{"compound": "corundum (Al₂O₃)", "system": "Au replacing Al (AuAl), defect charge -2, Au relaxes away from the ideal site", "method": "r2SCAN meta-GGA", "on-site force constant of Au along the softest direction [eV/Å²]": 6.7, "on-site IFC of Au (intermediate axis) [eV/Å²]": 16.9, "on-site IFC of Au (stiffest axis) [eV/Å²]": 16.9}